Calculations on TaCo$_6$Zn [#225] with DFT (r2SCAN) yield a site magnetic moment (max.) of 1.40 Bohr magnetons, a saturation magnetization of 0.88 T, an abs(P(E$_F$)) of 81 % and a ferromagnetic stabilization energy relative to the lowest competing magnetic order of 64 meV per magnetic atom.